* gas-phase oxidative addition Ru(Me-amd)2(CO) + NH3 → RuH(Me-amd)2(NH2)(CO), Me-amd: N,N'-dimethylacetamidinate: ωB97X-D3(BJ) ΔS‡ (298 K, 1 bar, singlet path, vs. separated reactants) -176.9 J/(mol K), ΔZPE‡ (singlet, relative to separated reactants) 2.5 kJ mol⁻¹
* MoO2I2 + NH3 → MoO(NH2)(OH)I2 (addition, gas phase): ωB97X-D3(BJ) ΔS‡ (298 K, 1 bar, singlet path, vs. separated reactants) -150.9 J/(mol K), ΔZPE‡ (singlet, relative to separated reactants) -1.4 kJ mol⁻¹
* gas-phase abstraction TaH3Cp2 + H → TaH2Cp2 + H2: ωB97X-D3(BJ) S(TS) − S(separated reactants) at 298 K and 1 bar on the doublet spin surface -79.8 J/(mol K), ΔZPVE from the separated reactants to the doublet TS 1.2 kJ mol⁻¹
* gas-phase reaction Al(CH3)3 + Si(NH2)(OSiH3)3 → Al(NHSi(OSiH3)3)(CH3)2 + CH4, second reactant: a molecular model of an amino group on oxide; surface modeled: silicon oxynitride: ωB97X-D3(BJ) ΔS‡ (298 K, 1 bar, singlet path, vs. separated reactants) -211.5 J/(mol K), ΔZPE‡ (singlet, relative to separated reactants) 0.4 kJ mol⁻¹
* the gas-phase addition MoO2F2 + N2H4 → MoO(NH2NH)(OH)F2: ωB97X-D3(BJ) ΔS‡ (298 K, 1 bar, singlet path, vs. separated reactants) -177.2 J/(mol K), ΔZPE‡ (singlet, relative to separated reactants) -4.5 kJ mol⁻¹
* formation of Zn(CH2)(CH3) and H2 from Zn(CH3)2 and a free H atom via gas-phase abstraction: ωB97X-D3(BJ) S(TS) − S(separated reactants) at 298 K and 1 bar on the doublet spin surface -86.5 J/(mol K), ΔZPVE from the separated reactants to the doublet TS -5.1 kJ mol⁻¹
* gas-phase protolysis Ir(acac)(cod) + HI → Ir(cod)I + Hacac, Hacac: acetylacetone (enol), acac: acetylacetonate, cod: 1,5-cyclooctadiene: ωB97X-D3(BJ) ΔS‡ (298 K, 1 bar, singlet path, vs. separated reactants) -145.6 J/(mol K), ΔZPE‡ (singlet, relative to separated reactants) -0.3 kJ mol⁻¹
* gas-phase reaction C6H5NH2 + cyclo[CH2SiH2CH2SiH2] → C6H5NHSiH2CH2SiH2CH3, second reactant: a molecular model of a carbosilane ring of two Si; surface modeled: a low-k organosilicate: ωB97X-D3(BJ) ΔS‡ (298 K, 1 bar, singlet path, vs. separated reactants) -173.3 J/(mol K), ΔZPE‡ (singlet, relative to separated reactants) 0.5 kJ mol⁻¹
* gas-phase reaction Al(CH3CH(CH3)O)(CH3)2 + cyclo[OSiH2OSiH2] → Al(OSiH2OSiH2CH3)(CH3CH(CH3)O)(CH3), second reactant: a molecular model of a siloxane ring of two Si; surface modeled: silica: ωB97X-D3(BJ) ΔS‡ (298 K, 1 bar, singlet path, vs. separated reactants) -208.3 J/(mol K), ΔZPE‡ (singlet, relative to separated reactants) 9.4 kJ mol⁻¹
* gas-phase protolysis Rh(cod)Cp + CH3OH → Rh(CH3O)(cod) + CpH, cod: 1,5-cyclooctadiene: ωB97X-D3(BJ) ΔS‡ (298 K, 1 bar, singlet path, vs. separated reactants) -174.7 J/(mol K), ΔZPE‡ (singlet, relative to separated reactants) -7.0 kJ mol⁻¹
* the gas-phase protolysis CoCp(CO)2 + HCOOH → Co(HCOO)(CO)2 + CpH: ωB97X-D3(BJ) ΔS‡(298 K, 1 bar) from separated reactants on the triplet surface -143.1 J/(mol K), ZPE correction to ΔH‡ (triplet surface, relative to separated reactants) -19.4 kJ mol⁻¹
* gas-phase protolysis NiCp2 + CH3OH → Ni(CH3O)Cp + CpH: ωB97X-D3(BJ) ΔS‡(298 K, 1 bar) from separated reactants on the triplet surface -141.5 J/(mol K), ZPE correction to ΔH‡ (triplet surface, relative to separated reactants) -8.4 kJ mol⁻¹
* gas-phase oxidative addition of CH4 to RhCl(PF3) to form RhH(CH3)Cl(PF3): ωB97X-D3(BJ) ΔS‡ (298 K, 1 bar, singlet path, vs. separated reactants) -140.0 J/(mol K), ΔZPE‡ (singlet, relative to separated reactants) -0.9 kJ mol⁻¹
* the gas-phase reaction HfCp2Cl2 + B(OH)(OSiH3)2 → Hf(OB(OSiH3)2)CpCl2 + CpH, second reactant: a molecular model of boron's hydroxyl; surface modeled: silica: ωB97X-D3(BJ) ΔS‡ (298 K, 1 bar, singlet path, vs. separated reactants) -195.4 J/(mol K), ΔZPE‡ (singlet, relative to separated reactants) -14.2 kJ mol⁻¹
* the gas-phase ligand exchange MoO2Br2 + Si2H6 → MoH(O)2Br + SiH3SiH2Br: ωB97X-D3(BJ) ΔS‡ (298 K, 1 bar, singlet path, vs. separated reactants) -160.3 J/(mol K), ΔZPE‡ (singlet, relative to separated reactants) 3.8 kJ mol⁻¹
* gas-phase reaction HF + Si(NH2)(OSiH3)3 → NH3 + SiF(OSiH3)3, second reactant: a molecular model of an amino group on oxide; surface modeled: silicon oxynitride: ωB97X-D3(BJ) ΔS‡ (298 K, 1 bar, singlet path, vs. separated reactants) -179.2 J/(mol K), ΔZPE‡ (singlet, relative to separated reactants) 16.1 kJ mol⁻¹
* bimolecular gas-phase exchange IrF6 + AlCl3 → IrClF5 + AlCl2F: ωB97X-D3(BJ) activation entropy at 298 K and 1 bar (from separated reactants, quartet path) -138.2 J/(mol K), zero-point contribution to the activation enthalpy (from separated reactants, quartet path) -0.5 kJ/mol
* the gas-phase abstraction MoO2F2 + H → MoO2F + HF: ωB97X-D3(BJ) S(TS) − S(separated reactants) at 298 K and 1 bar on the doublet spin surface -92.9 J/(mol K), ΔZPVE from the separated reactants to the doublet TS 9.5 kJ mol⁻¹
* the gas-phase ligand exchange WH2Cp2 + Al(CH3)2Cl → WHCp2Cl + AlH(CH3)2: ωB97X-D3(BJ) ΔS‡ (298 K, 1 bar, singlet path, vs. separated reactants) -188.2 J/(mol K), ΔZPE‡ (singlet, relative to separated reactants) 0.7 kJ mol⁻¹
* gas-phase ligand exchange SiH2I2 + SiH2Cl2 → SiH2ClI + SiH2ClI: ωB97X-D3(BJ) ΔS‡ (298 K, 1 bar, singlet path, vs. separated reactants) -173.3 J/(mol K), ΔZPE‡ (singlet, relative to separated reactants) 1.7 kJ mol⁻¹
* the gas-phase ligand exchange SiHCl3 + AlCl3 → SiCl4 + AlHCl2: ωB97X-D3(BJ) ΔS‡ (298 K, 1 bar, singlet path, vs. separated reactants) -167.6 J/(mol K), ΔZPE‡ (singlet, relative to separated reactants) 3.3 kJ mol⁻¹
* the gas-phase insertion SiCl4 + SiH2 → SiH2ClSiCl3: ωB97X-D3(BJ) ΔS‡ (298 K, 1 bar, singlet path, vs. separated reactants) -143.7 J/(mol K), ΔZPE‡ (singlet, relative to separated reactants) 9.4 kJ mol⁻¹
* gas-phase reaction HCl + Si(OH)(OSiH3)3 → H2O + SiCl(OSiH3)3, second reactant: a molecular model of a lone silanol; surface modeled: silica: ωB97X-D3(BJ) ΔS‡ (298 K, 1 bar, singlet path, vs. separated reactants) -184.5 J/(mol K), ΔZPE‡ (singlet, relative to separated reactants) 16.8 kJ mol⁻¹
* gas-phase protolysis MnCp2 + N2H4 → Mn(NH2NH)Cp + CpH: ωB97X-D3(BJ) (remark: a ground state's spin is unsure) activation entropy at 298 K and 1 bar (from separated reactants, sextet path) -154.7 J/(mol K), zero-point contribution to the activation enthalpy (from separated reactants, sextet path) -10.8 kJ/mol
* gas-phase abstraction pathway from SiHCl3 + CH3 to SiHCl2 + CH3Cl: ωB97X-D3(BJ) S(TS) − S(separated reactants) at 298 K and 1 bar on the doublet spin surface -111.5 J/(mol K), ΔZPVE from the separated reactants to the doublet TS 10.9 kJ mol⁻¹
* MoO2F2 + SiH4 → MoH(O)(SiH3O)F2 (addition, gas phase): ωB97X-D3(BJ) ΔS‡ (298 K, 1 bar, singlet path, vs. separated reactants) -142.9 J/(mol K), ΔZPE‡ (singlet, relative to separated reactants) 8.2 kJ mol⁻¹
* bimolecular gas-phase exchange ReCl5 + Si2H6 → ReHCl4 + SiH3SiH2Cl: ωB97X-D3(BJ) ΔS‡(298 K, 1 bar) from separated reactants on the triplet surface -158.9 J/(mol K), ZPE correction to ΔH‡ (triplet surface, relative to separated reactants) 6.0 kJ mol⁻¹
* gas-phase reaction WCl5 + SiH(OSiH3)3 → W(Si(OSiH3)3)Cl4 + HCl, second reactant: a molecular model of a hydride; surface modeled: silica: ωB97X-D3(BJ) (remark: another of the model's groups binds in the highest saddle, which may lie too low) S(TS) − S(separated reactants) at 298 K and 1 bar on the doublet spin surface -199.6 J/(mol K), ΔZPVE from the separated reactants to the doublet TS -1.1 kJ mol⁻¹
* protonolysis reaction BCl3(g) + (CH3)2NNH2(g) → BCl2NHN(CH3)2(g) + HCl(g): ωB97X-D3(BJ) ΔS‡ (298 K, 1 bar, singlet path, vs. separated reactants) -167.2 J/(mol K), ΔZPE‡ (singlet, relative to separated reactants) -5.3 kJ mol⁻¹
* gas-phase oxidative addition IrCp + H2 → IrH2Cp: ωB97X-D3(BJ) ΔS‡(298 K, 1 bar) from separated reactants on the triplet surface -73.5 J/(mol K), ZPE correction to ΔH‡ (triplet surface, relative to separated reactants) 3.5 kJ mol⁻¹
* gas-phase oxidative addition Rh(Me-amd)(CO)2 + H2 → RhH2(Me-amd)(CO)2, Me-amd: N,N'-dimethylacetamidinate: ωB97X-D3(BJ) ΔS‡ (298 K, 1 bar, singlet path, vs. separated reactants) -115.1 J/(mol K), ΔZPE‡ (singlet, relative to separated reactants) 8.1 kJ mol⁻¹
* gas-phase abstraction Rh(Me-amd)(CO)2 + H → Rh(CH3NC(CH3)NCH2)(CO)2 + H2, Me-amd: N,N'-dimethylacetamidinate: ωB97X-D3(BJ) S(TS) − S(separated reactants) at 298 K and 1 bar on the doublet spin surface -99.5 J/(mol K), ΔZPVE from the separated reactants to the doublet TS -5.8 kJ mol⁻¹